LuPdAl in P-62m, (11-20) top surface, current in that plane and perpendicular to [0001], single crystal with fully diffuse surfaces | PBEsol + a Boltzmann size-effect model (remark: not checked against measurements; its bulk resistivity comes from a calculation that missed its lab check; the lattice has imaginary phonons at 295 K in one or more functionals) | resistivity of a 5 nm wide square wire at 295 K: 71.7 μΩ cm | resistivity of a 10 nm wide square wire at 295 K: 54.8 μΩ cm | resistivity of a 20 nm wide square wire at 295 K: 46.4 μΩ cm
antifluorite dirhodium phosphide, (001)-oriented single crystal, current direction [110], completely diffuse boundary scattering at the surfaces | r2SCAN + a Boltzmann size-effect model (remark: not checked against measurements; its bulk resistivity comes from a calculation that missed its lab check) | resistivity of a 5 nm wide square wire at 295 K: 23.9 μΩ cm | resistivity of a 10 nm wide square wire at 295 K: 13.8 μΩ cm | resistivity of a 20 nm wide square wire at 295 K: 8.67 μΩ cm
LiRhAl2 in Fm-3m, No. 225, grain-boundary-free, perfectly rough surfaces (p = 0), orientationally averaged | r2SCAN + spin-orbit coupling + a Boltzmann size-effect model (remark: not checked against measurements; its bulk resistivity comes from a calculation that missed its lab check) | resistivity of a 5 nm wide square wire at 295 K: 25.1 μΩ cm | resistivity of a 10 nm wide square wire at 295 K: 16.8 μΩ cm | resistivity of a 20 nm wide square wire at 295 K: 12.6 μΩ cm | resistivity of a 50 nm wide square wire at 295 K: 10.2 μΩ cm
CrB-type niobium monoboride, (111)-oriented single crystal, current direction [10-1], completely diffuse boundary scattering at the surfaces | r2SCAN + a Boltzmann size-effect model (remark: not checked against measurements; its bulk resistivity comes from a calculation that missed its lab check) | resistivity of a 5 nm wide square wire at 295 K: 40.9 μΩ cm | resistivity of a 10 nm wide square wire at 295 K: 25.8 μΩ cm | resistivity of a 20 nm wide square wire at 295 K: 18.0 μΩ cm
Heusler AgAuZn2, grain-boundary-free, perfectly rough surfaces (p = 0), orientationally averaged | RPBE + a Boltzmann size-effect model (remark: not checked against measurements; its bulk resistivity comes from a calculation that missed its lab check) | resistivity of a 5 nm wide square wire at 295 K: 25.7 μΩ cm | resistivity of a 10 nm wide square wire at 295 K: 17.0 μΩ cm | resistivity of a 20 nm wide square wire at 295 K: 12.6 μΩ cm | resistivity of a 50 nm wide square wire at 295 K: 10.0 μΩ cm
TiPt8 in I4/mmm, No. 139, (111)-oriented single crystal, current direction [10-1], completely diffuse boundary scattering at the surfaces | r2SCAN + a Boltzmann size-effect model (remark: not checked against measurements; its bulk resistivity comes from a calculation that missed its lab check) | resistivity of a 5 nm wide square wire at 295 K: 29.1 μΩ cm | resistivity of a 10 nm wide square wire at 295 K: 20.8 μΩ cm | resistivity of a 20 nm wide square wire at 295 K: 16.5 μΩ cm
CaCu5 in P6/mmm, No. 191, (10-11)-oriented single crystal, current direction [-12-10], completely diffuse boundary scattering at the surfaces | r2SCAN + a Boltzmann size-effect model (remark: not checked against measurements; its bulk resistivity comes from a calculation that missed its lab check) | resistivity of a 5 nm wide square wire at 295 K: 26.8 μΩ cm | resistivity of a 10 nm wide square wire at 295 K: 17.2 μΩ cm | resistivity of a 20 nm wide square wire at 295 K: 12.3 μΩ cm
Al2CuMg in Cmcm, No. 63, single-crystalline, (100) top surface, in-plane current with I ⟂ [001], specularity parameter p = 0 at all surfaces | r2SCAN + a Boltzmann size-effect model (remark: not checked against measurements; its bulk resistivity comes from a calculation that missed its lab check) | resistivity of a 5 nm wide square wire at 295 K: 35.5 μΩ cm | resistivity of a 10 nm wide square wire at 295 K: 22.8 μΩ cm | resistivity of a 20 nm wide square wire at 295 K: 15.8 μΩ cm
LiIr in P-6m2, No. 187, (10-10)-oriented single crystal, current direction [-12-10], completely diffuse boundary scattering at the surfaces | r2SCAN + a Boltzmann size-effect model (remark: not checked against measurements; its bulk resistivity comes from a calculation that missed its lab check) | resistivity of a 5 nm wide square wire at 295 K: 11.5 μΩ cm | resistivity of a 10 nm wide square wire at 295 K: 9.19 μΩ cm | resistivity of a 20 nm wide square wire at 295 K: 7.81 μΩ cm
LuNi4B in P6/mmm, No. 191, (10-10)-oriented single crystal, current direction [-12-10], completely diffuse boundary scattering at the surfaces | r2SCAN + a Boltzmann size-effect model (remark: not checked against measurements; its bulk resistivity comes from a calculation that missed its lab check) | resistivity of a 5 nm wide square wire at 295 K: 61.0 μΩ cm | resistivity of a 10 nm wide square wire at 295 K: 44.1 μΩ cm | resistivity of a 20 nm wide square wire at 295 K: 35.2 μΩ cm
ScPd in Pm-3m, (111) top surface, current along [10-1], single crystal with fully diffuse surfaces | r2SCAN + a Boltzmann size-effect model (remark: not checked against measurements; its bulk resistivity comes from a calculation that missed its lab check) | resistivity of a 5 nm wide square wire at 295 K: 27.1 μΩ cm | resistivity of a 10 nm wide square wire at 295 K: 18.4 μΩ cm | resistivity of a 20 nm wide square wire at 295 K: 14.1 μΩ cm
CsCl-type RhZn, single-crystalline, (001) top surface, in-plane current with I ⟂ [100], specularity parameter p = 0 at all surfaces | r2SCAN + a Boltzmann size-effect model (remark: not checked against measurements; its bulk resistivity comes from a calculation that missed its lab check) | resistivity of a 5 nm wide square wire at 295 K: 21.0 μΩ cm | resistivity of a 10 nm wide square wire at 295 K: 12.9 μΩ cm | resistivity of a 20 nm wide square wire at 295 K: 8.70 μΩ cm
YPd in Cmcm, (100) top surface, current in that plane and perpendicular to [001], single crystal with fully diffuse surfaces | r2SCAN + a Boltzmann size-effect model (remark: not checked against measurements; its bulk resistivity comes from a calculation that missed its lab check) | resistivity of a 5 nm wide square wire at 295 K: 87.3 μΩ cm | resistivity of a 10 nm wide square wire at 295 K: 55.6 μΩ cm | resistivity of a 20 nm wide square wire at 295 K: 40.1 μΩ cm
OsAl in Pm-3m, (110) top surface, current along [001], single crystal with fully diffuse surfaces | r2SCAN + a Boltzmann size-effect model (remark: not checked against measurements; its bulk resistivity comes from a calculation that missed its lab check) | resistivity of a 5 nm wide square wire at 295 K: 13.9 μΩ cm | resistivity of a 10 nm wide square wire at 295 K: 10.1 μΩ cm | resistivity of a 20 nm wide square wire at 295 K: 8.24 μΩ cm
theta-CuGa2 in P4/mmm, No. 123, single-crystalline, (001) top surface, in-plane current with I ⟂ [100], specularity parameter p = 0 at all surfaces | r2SCAN + a Boltzmann size-effect model (remark: not checked against measurements; its bulk resistivity comes from a calculation that missed its lab check) | resistivity of a 5 nm wide square wire at 295 K: 18.1 μΩ cm | resistivity of a 10 nm wide square wire at 295 K: 12.3 μΩ cm | resistivity of a 20 nm wide square wire at 295 K: 9.35 μΩ cm
V3B2 in P4/mbm, (111) top surface, current in that plane and perpendicular to [10-1], single crystal with fully diffuse surfaces | r2SCAN + a Boltzmann size-effect model (remark: not checked against measurements; its bulk resistivity comes from a calculation that missed its lab check) | resistivity of a 5 nm wide square wire at 295 K: 47.1 μΩ cm | resistivity of a 10 nm wide square wire at 295 K: 28.9 μΩ cm | resistivity of a 20 nm wide square wire at 295 K: 19.7 μΩ cm
CaNi2Ge2 in I4/mmm, averaged over orientations, single crystal with fully diffuse surfaces | PBEsol + a Boltzmann size-effect model (remark: not checked against measurements; its bulk resistivity comes from a calculation that missed its lab check) | resistivity of a 5 nm wide square wire at 295 K: 36.7 μΩ cm | resistivity of a 10 nm wide square wire at 295 K: 26.8 μΩ cm | resistivity of a 20 nm wide square wire at 295 K: 22.0 μΩ cm | resistivity of a 50 nm wide square wire at 295 K: 19.2 μΩ cm
orthorhombic molybdenum monoboride, (101)-oriented single crystal, current direction [10-1], completely diffuse boundary scattering at the surfaces | r2SCAN + a Boltzmann size-effect model (remark: not checked against measurements; its bulk resistivity comes from a calculation that missed its lab check) | resistivity of a 5 nm wide square wire at 295 K: 27.0 μΩ cm | resistivity of a 10 nm wide square wire at 295 K: 19.9 μΩ cm | resistivity of a 20 nm wide square wire at 295 K: 16.4 μΩ cm
Ta3B2 in P4/mbm, No. 127, (110)-oriented single crystal, current direction [001], completely diffuse boundary scattering at the surfaces | r2SCAN + a Boltzmann size-effect model (remark: not checked against measurements; its bulk resistivity comes from a calculation that missed its lab check) | resistivity of a 5 nm wide square wire at 295 K: 28.0 μΩ cm | resistivity of a 10 nm wide square wire at 295 K: 17.5 μΩ cm | resistivity of a 20 nm wide square wire at 295 K: 12.0 μΩ cm
calcium nickel nitride in P4_2/mmc, No. 131, single-crystalline, (001) top surface, in-plane current with I ⟂ [100], specularity parameter p = 0 at all surfaces | r2SCAN + a Boltzmann size-effect model (remark: not checked against measurements; its bulk resistivity comes from a calculation that missed its lab check) | resistivity of a 5 nm wide square wire at 295 K: 6.79 μΩ cm | resistivity of a 10 nm wide square wire at 295 K: 4.77 μΩ cm | resistivity of a 20 nm wide square wire at 295 K: 3.72 μΩ cm
ZrNi2Si2 in I4/mmm, No. 139, grain-boundary-free, perfectly rough surfaces (p = 0), orientationally averaged | PBEsol + a Boltzmann size-effect model (remark: not checked against measurements; its bulk resistivity comes from a calculation that missed its lab check) | resistivity of a 5 nm wide square wire at 295 K: 33.1 μΩ cm | resistivity of a 10 nm wide square wire at 295 K: 22.9 μΩ cm | resistivity of a 20 nm wide square wire at 295 K: 17.8 μΩ cm | resistivity of a 50 nm wide square wire at 295 K: 14.8 μΩ cm
LiPtGa2 in Fm-3m, No. 225, grain-boundary-free, perfectly rough surfaces (p = 0), orientationally averaged | PBEsol + a Boltzmann size-effect model (remark: not checked against measurements; its bulk resistivity comes from a calculation that missed its lab check) | resistivity of a 5 nm wide square wire at 295 K: 31.1 μΩ cm | resistivity of a 10 nm wide square wire at 295 K: 20.3 μΩ cm | resistivity of a 20 nm wide square wire at 295 K: 14.8 μΩ cm | resistivity of a 50 nm wide square wire at 295 K: 11.6 μΩ cm
Ni5Al3 in Cmmm, No. 65, top surface (111), transport within that plane at right angles to [1-10], monocrystalline, completely diffuse boundary scattering, cell chosen with a < b | r2SCAN + a Boltzmann size-effect model (remark: not checked against measurements; its bulk resistivity comes from a calculation that missed its lab check) | resistivity of a 5 nm wide square wire at 295 K: 39.0 μΩ cm | resistivity of a 10 nm wide square wire at 295 K: 25.8 μΩ cm | resistivity of a 20 nm wide square wire at 295 K: 19.1 μΩ cm
half-Heusler MgNiSb in F-43m, averaged over orientations, single crystal with fully diffuse surfaces | PBEsol + a Boltzmann size-effect model (remark: not checked against measurements; its bulk resistivity comes from a calculation that missed its lab check) | resistivity of a 5 nm wide square wire at 295 K: 28.2 μΩ cm | resistivity of a 10 nm wide square wire at 295 K: 18.0 μΩ cm | resistivity of a 20 nm wide square wire at 295 K: 12.8 μΩ cm | resistivity of a 50 nm wide square wire at 295 K: 9.78 μΩ cm